cadmium(II) sulfide [#166] by HSE06+D3 -> calculated density 4.730 g/cc, average nearest-neighbor distance 2.506 Å, cell parameter a 4.281 Å, c-axis lattice parameter 19.18 Å, mean distance between the sulfur site and the 4 closest atoms 2.576 Å [experiment: CdS (greenockite, hexagonal, P63mc): density = 4.82 g/cm³]
FeNi3 [#123] by DFT-PBEsol (remark: not the ground state) -> calculated density 9.105 g/cc, average nearest-neighbor distance 2.462 Å, cell parameter a 3.488 Å, c-axis lattice parameter 6.954 Å, mean distance between the nickel site and the 12 closest atoms 2.464 Å
lanthanum sesquitelluride [#70] by DFT-PBEsol -> calculated density 5.508 g/cc, average nearest-neighbor distance 3.184 Å, cell parameter a 9.172 Å, length of lattice vector b 12.77 Å, c-axis lattice parameter 27.20 Å, mean distance between the lanthanum site and the 6 closest atoms 3.191 Å [experiment: La2Te3 (Th3P4-defect structure, I-43d): density = 6.6 g/cm³]
PbSi9C2 [#156] by r2SCAN+rVV10 -> calculated density 3.522 g/cc, average nearest-neighbor distance 2.192 Å, cell parameter a 3.795 Å, c-axis lattice parameter 18.30 Å, mean distance between the lead site and the 4 closest atoms 2.575 Å
Nd2Ru2Al2C [#12] by DFT-PBEsol -> calculated density 7.125 g/cc, average nearest-neighbor distance 2.275 Å, cell parameter a 10.91 Å, length of lattice vector b 4.218 Å, c-axis lattice parameter 7.297 Å, angle between the a and c axes of the conventional cell 129.4 °
C32H26P2O4 [#2] by rVV10 -> calculated density 1.477 g/cc, average nearest-neighbor distance 1.195 Å, cell parameter a 5.137 Å, length of lattice vector b 8.966 Å, c-axis lattice parameter 14.14 Å, mean distance between the phosphorus site and the 3 closest atoms 1.834 Å
GaAuTe2 [#166] by DFT (r2SCAN) -> calculated density 8.902 g/cc, average nearest-neighbor distance 2.897 Å, cell parameter a 4.108 Å, c-axis lattice parameter 19.98 Å, mean distance between the gallium site and the 6 closest atoms 2.896 Å
Li4In2Al2Se3S5 [#1] by DFT-PBEsol -> calculated density 3.299 g/cc, average nearest-neighbor distance 2.358 Å, cell parameter a 6.753 Å, length of lattice vector b 6.771 Å, c-axis lattice parameter 8.129 Å, mean distance between the indium site and the 4 closest atoms 2.511 Å
InAgSe2 [#113] by DFT-PBEsol -> calculated density 6.871 g/cc, average nearest-neighbor distance 2.676 Å, cell parameter a 6.760 Å, c-axis lattice parameter 4.026 Å, mean distance between the indium site and the 6 closest atoms 2.799 Å [experiment: InAgSe2 (chalcopyrite, I-42d): density = 5.81 g/cm³ (X-ray)]
La3AgO6 [#10] by DFT (r2SCAN) -> calculated density 6.670 g/cc, average nearest-neighbor distance 2.182 Å, cell parameter a 3.973 Å, length of lattice vector b 5.751 Å, c-axis lattice parameter 6.974 Å, angle between the a and c axes of the conventional cell 104.2 °
WReS2Se2 [#187] by r2SCAN+D3(BJ) -> calculated density 8.399 g/cc, average nearest-neighbor distance 2.457 Å, cell parameter a 3.295 Å, c-axis lattice parameter 12.45 Å, mean distance between the rhenium site and the 6 closest atoms 2.385 Å
ZrSi6C3Ge4 [#44] by DFT (r2SCAN) -> calculated density 4.179 g/cc, average nearest-neighbor distance 2.129 Å, cell parameter a 3.395 Å, length of lattice vector b 3.614 Å, c-axis lattice parameter 37.98 Å, mean distance between the zirconium site and the 2 closest atoms 2.152 Å
aluminium monotelluride [#225] by DFT-PBEsol -> calculated density 5.309 g/cc, average nearest-neighbor distance 2.891 Å, cell parameter a 5.783 Å, mean distance between the aluminum site and the 6 closest atoms 2.891 Å
Ru2AgNiAl4 [#99] by DFT (r2SCAN) -> calculated density 7.252 g/cc, average nearest-neighbor distance 2.554 Å, cell parameter a 2.987 Å, c-axis lattice parameter 12.24 Å, mean distance between the silver site and the 14 closest atoms 2.908 Å
Sb3Te2S2 [C2/m] by DFT-PBEsol -> calculated density 5.814 g/cc, average nearest-neighbor distance 2.758 Å, cell parameter a 15.45 Å, angle between the a and c axes of the conventional cell 99.87 °, avg. 1NN shell distance (Sb site) 2.724 Å
Ti3RuRh2 [#123] by DFT (r2SCAN) -> calculated density 8.506 g/cc, average nearest-neighbor distance 2.661 Å, cell parameter a 3.107 Å, c-axis lattice parameter 9.112 Å, mean distance between the ruthenium site and the 8 closest atoms 2.659 Å
ReMo3SSe7 [#6] by r2SCAN+D3(BJ) -> calculated density 7.300 g/cc, average nearest-neighbor distance 2.484 Å, cell parameter a 5.696 Å, length of lattice vector b 3.264 Å, c-axis lattice parameter 12.96 Å, angle between the a and c axes of the conventional cell 90.32 °
In2AlSb3 [#44] by DFT (r2SCAN) -> calculated density 5.189 g/cc, average nearest-neighbor distance 2.729 Å, cell parameter a 4.546 Å, length of lattice vector b 13.63 Å, c-axis lattice parameter 6.425 Å, mean distance between the antimony site and the 4 closest atoms 2.784 Å
ZrPd3 [#221] by DFT (r2SCAN) -> calculated density 10.64 g/cc, average nearest-neighbor distance 2.830 Å, cell parameter a 4.002 Å, mean distance between the zirconium site and the 12 closest atoms 2.830 Å
C2H6Zn [P21/c] by rVV10 -> calculated density 1.838 g/cc, average nearest-neighbor distance 1.194 Å, cell parameter a 7.016 Å, length of lattice vector b 7.417 Å, c-axis lattice parameter 7.642 Å, angle between the a and c axes of the conventional cell 119.8 °
Hf4Se2TeS5 [#8] by r2SCAN+rVV10 -> calculated density 6.527 g/cc, average nearest-neighbor distance 2.586 Å, cell parameter a 12.48 Å, length of lattice vector b 7.395 Å, c-axis lattice parameter 8.782 Å, angle between the a and c axes of the conventional cell 133.3 °
C8H14O6Te2 [#2] by HSE06+D3 -> calculated density 2.659 g/cc, average nearest-neighbor distance 1.173 Å, cell parameter a 6.735 Å, length of lattice vector b 6.956 Å, c-axis lattice parameter 7.145 Å, avg. 1NN shell distance (Te site) 1.891 Å
HfTiNb2Si4 [#47] by DFT (r2SCAN) -> calculated density 6.874 g/cc, average nearest-neighbor distance 2.601 Å, cell parameter a 3.628 Å, length of lattice vector b 4.620 Å, c-axis lattice parameter 7.559 Å, mean distance between the niobium site and the 12 closest atoms 2.847 Å
ditin trisulfide [#166] by rVV10 -> calculated density 4.412 g/cc, average nearest-neighbor distance 2.637 Å, cell parameter a 3.814 Å, c-axis lattice parameter 59.79 Å, avg. 1NN shell distance (S site) 2.864 Å [experiment: Sn2S3 (ottemannite, Pnma): density = 4.87 g/cm³ (synthetic)]